{"compound": "beta-tricalcium dinitride", "method": "an optimally tuned hybrid", "computed electronic band gap [eV]": 1.81, "experiment": "Ca3N2 (α, anti-bixbyite, Ia-3): band gap 1.55 eV"}
{"compound": "hexagonal Cu5Na2S5", "space_group": "P-6m2, #187", "method": "DFT (r2SCAN)", "atomic volume [A^3/atom]": 17.0}